Computed values

Calculations on MgNb2O4 [Pbcm, #57] with r2SCAN meta-GGA yield a theoretical band gap of 1.49 eV.

With r2SCAN+rVV10, we obtain for Ag3PSe4 [I-42m, #121] a theoretical band gap of 0.62 eV.

With r2SCAN meta-GGA, we obtain for AgCaF6Sc [P4_2nm, #102] a theoretical band gap of 3.61 eV.

With r2SCAN meta-GGA, we obtain for O7P2Rb2Sr [C2/c, #15] a theoretical band gap of 5.53 eV.

Calculations on F5FeK2 [C2/m, #12] with r2SCAN+U yield a theoretical band gap of 3.98 eV.

With r2SCAN+rVV10, we obtain for Br4Cl2K2Nb [C2/m, #12] a theoretical band gap of 0.55 eV.

With r2SCAN meta-GGA, we obtain for Wadsley–Roth Nb12O33W a theoretical band gap of 2.50 eV.

Calculations on Ruddlesden-Popper O4Sr2Zr with r2SCAN meta-GGA yield a theoretical band gap of 3.77 eV.

With r2SCAN meta-GGA, we obtain for ErNa3O8V2 [P2_1/c, #14] (remark: 4f levels left out) a theoretical band gap of 4.03 eV.

Calculations on H4Na2Pd [I4/mmm, #139] with r2SCAN meta-GGA yield a theoretical band gap of 2.53 eV.

With r2SCAN meta-GGA, we obtain for BiO6SbSr [P-31c, #163] a theoretical band gap of 2.30 eV.

With r2SCAN meta-GGA, we obtain for AsBCrO [Pmc2_1, #26] a theoretical band gap of 0.00 eV.